{"compound": "KZnCrF6", "space_group": "P-31c", "method": "r²SCAN+U", "K c-axis RMS displacement at 298 K [Å]": 0.114, "square root of the mean-square displacement (MSD) of K along an axis normal to c at 298 K [Å]": 0.142, "Zn c-axis RMS displacement at 298 K [Å]": 0.137, "square root of the mean-square displacement (MSD) of Zn along an axis normal to c at 298 K [Å]": 0.101, "Cr c-axis RMS displacement at 298 K [Å]": 0.122, "square root of the mean-square displacement (MSD) of Cr along an axis normal to c at 298 K [Å]": 0.096}
{"compound": "PdBiSbO6", "space_group": "No. 163", "method": "r2SCAN", "Bi c-axis RMS displacement at 298 K [Å]": 0.075, "square root of the mean-square displacement (MSD) of Bi along an axis normal to c at 298 K [Å]": 0.077, "Pd c-axis RMS displacement at 298 K [Å]": 0.068, "square root of the mean-square displacement (MSD) of Pd along an axis normal to c at 298 K [Å]": 0.054, "Sb c-axis RMS displacement at 298 K [Å]": 0.072, "square root of the mean-square displacement (MSD) of Sb along an axis normal to c at 298 K [Å]": 0.057}
{"compound": "AlBiSe", "space_group": "No. 11", "method": "r²SCAN+rVV10", "rms displacement of Bi along the a axis at 298 K [Å]": 0.216, "square root of the b-axis mean-square displacement of Bi at 298 K [Å]": 0.154, "Bi c-axis RMS displacement at 298 K [Å]": 0.137, "rms displacement of Al along the a axis at 298 K [Å]": 0.155, "square root of the b-axis mean-square displacement of Al at 298 K [Å]": 0.117, "Al c-axis RMS displacement at 298 K [Å]": 0.135}
{"compound": "Sr6N2Te3", "space_group": "I4/mmm", "method": "r²SCAN+rVV10", "Sr c-axis RMS displacement at 298 K [Å]": 0.115, "square root of the mean-square displacement (MSD) of Sr along an axis normal to c at 298 K [Å]": 0.110, "N c-axis RMS displacement at 298 K [Å]": 0.102, "square root of the mean-square displacement (MSD) of N along an axis normal to c at 298 K [Å]": 0.096, "Te c-axis RMS displacement at 298 K [Å]": 0.099, "square root of the mean-square displacement (MSD) of Te along an axis normal to c at 298 K [Å]": 0.111}
{"compound": "MoCrBa2O6", "space_group": "No. 139", "method": "r²SCAN+U", "Ba c-axis RMS displacement at 298 K [Å]": 0.069, "square root of the mean-square displacement (MSD) of Ba along an axis normal to c at 298 K [Å]": 0.068, "Cr c-axis RMS displacement at 298 K [Å]": 0.055, "square root of the mean-square displacement (MSD) of Cr along an axis normal to c at 298 K [Å]": 0.055, "Mo c-axis RMS displacement at 298 K [Å]": 0.050, "square root of the mean-square displacement (MSD) of Mo along an axis normal to c at 298 K [Å]": 0.051}
{"compound": "Al2Mg2BaN4", "space_group": "No. 8", "method": "r2SCAN", "rms displacement of Ba along the a axis at 298 K [Å]": 0.075, "square root of the b-axis mean-square displacement of Ba at 298 K [Å]": 0.072, "Ba c-axis RMS displacement at 298 K [Å]": 0.078, "rms displacement of Mg along the a axis at 298 K [Å]": 0.073, "square root of the b-axis mean-square displacement of Mg at 298 K [Å]": 0.064, "Mg c-axis RMS displacement at 298 K [Å]": 0.074}
{"compound": "SnPtHo", "space_group": "No. 189", "method": "r2SCAN", "Ho c-axis RMS displacement at 298 K [Å]": 0.078, "square root of the mean-square displacement (MSD) of Ho along an axis normal to c at 298 K [Å]": 0.079, "Pt c-axis RMS displacement at 298 K [Å]": 0.090, "square root of the mean-square displacement (MSD) of Pt along an axis normal to c at 298 K [Å]": 0.075, "Sn c-axis RMS displacement at 298 K [Å]": 0.074, "square root of the mean-square displacement (MSD) of Sn along an axis normal to c at 298 K [Å]": 0.072}
{"compound": "Zn2OS", "space_group": "I-42d", "method": "r2SCAN", "Zn c-axis RMS displacement at 298 K [Å]": 0.096, "square root of the mean-square displacement (MSD) of Zn along an axis normal to c at 298 K [Å]": 0.095, "O c-axis RMS displacement at 298 K [Å]": 0.087, "square root of the mean-square displacement (MSD) of O along an axis normal to c at 298 K [Å]": 0.085, "S c-axis RMS displacement at 298 K [Å]": 0.092, "square root of the mean-square displacement (MSD) of S along an axis normal to c at 298 K [Å]": 0.087}